First-principles data

CsBiF6 (Fm-3m) by PBE0 -> formation energy -2.3 eV per atom
Ti4NbS5 (P-6m2, #187) by r2SCAN -> volume 15 Å³/atom
Ce2EuO4 (Fd-3m, #227) by r2SCAN -> crystal density 6.34 g/cm3, energy above the convex hull of competing phases 57 meV per atom, cohesive energy of the solid 6.49 eV per atom
KAs2BrCl6 (Cmcm) by r²SCAN+rVV10 -> net spin moment 0.0 μB per atom
gallium(III) iodide (P21/c, #14) by r²SCAN+D4 -> crystal density 4.48 g/cm3, energy above the convex hull of competing phases -119 meV per atom [measured: density 4.5 g/cm³ (monoclinic, 298 K)]
MnFeGaO4 (Imma, #74), transition: Curie by r²SCAN linear response -> Curie-Weiss temperature from linear response -1109 K, magnon bandwidth from linear-response theory 123 meV
CaLaCu (P21/m, #11) by r2SCAN -> formation energy -0.1 eV per atom
NaGaH4 (P3121) by HSE06 -> computed minimum direct band gap 6.24 eV
K3FeBrF5 (P4/m) by r²SCAN+U -> net spin moment 0.0 μB per atom
La2PdSe4 (I-42d, #122) by r²SCAN+rVV10 -> formation energy -1.5 eV per atom
Cd3PI3 (Pm) by r²SCAN+rVV10 -> volume 35 Å³/atom
Lu3NS3 (R3c, #161) by HSE06 -> computed band-gap energy 3.3 eV